crystal  symmetry  case  method  remark  result
near-interfacial H_i defect in an a-ZrO₂/a-SiO₂ stack  -  1.3 Å from interface 1 in a-SiO₂, bonded to 1 O for q = +1 and to 1 Si for q = -1, EF at the VBM of a-ZrO₂, relative to H₂ molecules  HISS  one site in one model; not checked against measurements  formation energy, charge state +1 -3.96 eV
gaseous Te(vinyl)2  -  name: divinyltellurium  PBE0-D3(BJ)//ωB97X-D3(BJ)  not checked against measurements; the ion is at best metastable  AEA -0.25 eV; vertical detachment energy of the anion 1.15 eV
gas-phase ligand-exchange reaction PtCl₂(CO)₂ + SiH(CH₃)₃ → PtHCl(CO)₂ + SiCl(CH₃)₃  -  -  ωB97X-D3(BJ)  -  length of the reacting Pt–Cl bond in the first reactant 2.28 Å; Mayer bond order of the first reactant's reacting platinum–chlorine bond 0.81; Pt Hirshfeld charge (first reactant) 0.33 e; d(Si–H) of the reacting bond in the second reactant 1.49 Å; Mayer bond order (MBO) of the reactive Si–H bond in the second reactant 0.94; Hirshfeld atomic charge q(Si) in the second reactant 0.36 e
interfacial O at coincident Ir(111)/TiN(001)  -  solute coverage 1 atom per 1.02 nm², 16:11 coincidence cell, 4.3° rotation, TiN strained 3.6% and 0.3%  PBEsol  not checked against measurements; an idealized interface, with no sites tried inside the TiN  min E_seg vs. substitutional solute in bulk Ir (E_seg < 0: segregation favored) -2.68 eV
CuAu-ordered Ga₀.₅Al₀.₅As  -  Ga-site Gd, alloy with ordered site occupancies  HSE06  -  only stable charge state 0.00 e
thermal ALD of Ni2Si on Ni-terminated δ-Ni2Si(100) (axes b < a < c) from Ni(dmap)2, then SiH4  -  doses: 10 Pa for 2 s then 100 Pa for 10 s, with 5 s purges, dmap: 1-dimethylamino-2-propoxide  a mean-field microkinetic model on optB88-vdW//rev-vdW-DF2 (worse than guessing on published processes)  this model missed its lab check; growth from the precursor alone may be false; the model has no sink for the precursor's carbon, so any that stays limits growth; saturation is unsure, as dense layers rebuild the surface; self-limited growth, off the film's composition, with solid C favoured  net Ni loading per cycle at T = 400 °C 2.4 atoms/nm²; net Si loading per cycle at T = 400 °C 4.8 atoms/nm²
low-cristobalite SiO₂(101) with 4.9 F per nm²  -  ligand transfer F* + Zn(CH3)2 → CH3* + ZnF(CH3), which hands CH3 to a top Si atom (originally bonded to 3 O and 1 F), 1.63 nm² slab cell  ωB97M-V//r2SCAN+rVV10  not checked against measurements  pre-reaction adsorption energy, negative for a bound state -0.36 eV; ΔE (separated reactants → separated products) 0.23 eV; reaction energy from the separated reactants to the adsorbed products, before desorption -0.25 eV; product desorption energy 0.48 eV
stack of fcc rhodium (111) topped by WSi₂ (110) in its C11b phase  -  listed bottom to top, 3:1 surface-cell match, strain ≤ 1.7%, close-packed rows parallel  PBEsol + Landauer transport  the same calculation in r2SCAN missed its lab check on sharp joins of pure metals; an idealized interface; sensitive to the cell, as the crystal has few channels  Sharvin-corrected specific resistance 9.95 fΩ m²; mean probability of electron backscattering into the lower Rh for incidence from that side 96.8 %; R̄ for electrons incident from the upper WSi₂ 48.6 %; Landauer–Büttiker conductance per unit area 0.07307 ×10¹⁵ S/m²
clean anatase TiO₂(101) surface  -  ordered monolayer of the phosphonic acid C18H39O3P (R-PO(OH)2 → RPO3H* + H*, R = octadecyl, H* on a surface anion)  BEEF-vdW on rev-vdW-DF2 geometries  not checked against measurements; a small difference, which magnifies errors; at one density or more, protons moved, so the layer isn't quite the equation's product  reaction energy ΔEr per molecule inserted into the monolayer (from 3.45 to 5.17 molecules/nm², negative if downhill) -1.4 eV
InGaZnO₄ with an amorphous structure  -  H atom (of a hydroxyl; nearest O at 0.979 and 1.81 Å; its O has Zn at 1.95 Å (which has 4 O), In at 2.11 Å (6 O), In at 2.41 Å (6 O)) at interstitial H (charge +1; as a hydroxyl; nearest metals Zn at 2.3 Å, Zn at 2.5 Å, In at 2.5 Å, In at 2.6 Å and In at 2.8 Å)  LAK on r2SCAN geometries  such values missed their lab check, which had only other elements; a learned potential made the glass  C_Q(²H) 0.245 MHz; electric field gradient asymmetry parameter 0.02
adsorbate-free Ru (0001) facet  -  C atom (in C8H20N2Si; bonded to N and 3 C; C-N 1.51 Å, C-C 1.52 to 1.53 Å) of reacted SiH2(NHtBu)2 (split into C8H21N2Si (on Ru) and H (on Ru)), surface coverage 0.63 nm⁻²  PBEsol ΔSCF on r2SCAN+rVV10 geometries  its lab check passed, but had no case like this; other products may be lower  C 1s XPS peak position on a Fermi-referenced binding-energy scale calibrated with one measured line 286.06 eV
wurtzite gallium(III) nitride  -  N-on-Ga antisite, charge +3, spin 1/2, about Cs symmetry, nucleus: N with 4 Ga at 1.93 to 1.96 Å, 2.98 Å from the atom with the most spin, mean of 2 alike  DD-PBE0 on HSE06 geometries  -  a_iso(¹⁴N) 3.89 MHz; axial part b of the ¹⁴N hyperfine interaction (A∥ = a_iso + 2b) 2.54 MHz; quadrupolar coupling constant CQ for nitrogen-14 0.19 MHz; ∫(ρ↑ − ρ↓) dV over the atom's Voronoi cell 0.045 electrons
4H-silicon carbide  -  Si-site P complexed with C-site O, 4H polytype, charge +2, spin 1/2, on the hexagonal site of C and the quasi-cubic site of Si, about Cs symmetry, nucleus: P with 3 C at 1.78 to 1.79 Å, part of the defect and with the most spin  DD-PBE0 on HSE06 geometries  the isotropic part lacks core polarization  A_iso(³¹P) 805 MHz; anisotropic part of the ³¹P hyperfine tensor, (A∥ − a_iso)/2 211 MHz
ruthenium aluminide  Pm-3m, #221  randomly distributed Al vacancies, c = 2.8/100 per lattice site, or 6% relative to Al sites only  LDA on PBEsol geometries  run without spin, though such a defect may be magnetic  density of states at the Fermi level 0.84 states/(eV atom)
amorphous In-Ga-Zn-O (In:Ga:Zn = 1:1:4)  -  nearest metal to an H on metal at interstitial H (charge -1)  HSE06 ΔSCF on r2SCAN geometries  not checked against measurements; a learned potential made the glass; some sites include a lasting rearrangement of the glass; most sites probably have a lower form  1σ of the Ga 2p CLS (N = 4 sites with Ga as that atom) 0.36 eV; 1σ of the Zn 2p CLS (N = 10 sites with Zn as that atom) 0.16 eV
abstraction WOF₄(g) + H(g) → WOF₃(g) + HF(g)  -  -  ωB97M-V//ωB97X-D3(BJ)  this method missed its lab check on activation energies; strong spin-orbit coupling is left out  Δ‡H at 298 K (doublet PES, referenced to separated reactants) 76.7 kJ mol⁻¹